Calculated properties

According to r²SCAN, Cu2InAlS4 [I-42m] has an energy above hull of 4 meV/atom, a cohesive energy of 4.00 eV/atom and a density of 4.19 g/cm³.